Calculated properties

Calculations on a (101)-oriented PdS surface in P4<sub>2</sub>/mmc, #131 (t<sub>film</sub> = 12.1 Å) with DFT-PBEsol yield a γ<sub>surf</sub> of 0.72 J m⁻².
Calculations on a (100)-oriented K2NiF4-type RuSr<sub>2</sub>O<sub>4</sub> surface (t<sub>film</sub> = 7.7 Å) with hybrid DFT (HSE06) (remark: doubtful: it includes the strain energy of another functional's geometry) yield a γ<sub>surf</sub> of 1.05 J m⁻².